Simulation summary

- NbN (niobium nitride) (No. 63), on the lattice of MoN: r²SCAN density of states within about 0.4 eV of the Fermi level 0.313 states/eV per atom